DFT-LDA run on ordered Mg₀.₅Zn₀.₅O (R3m), biaxial ε∥ = +2.4%, (101̄0) plane finished: volume = 11.8 Å³ per atom